Computed values

| Formula | Symmetry | Method | Valence spin splitting [meV] | Conduction spin splitting [meV] |
|---|---|---|---|---|
| ScPaTi2O8 | I-4 | r²SCAN with spin–orbit coupling | 200 | 170 |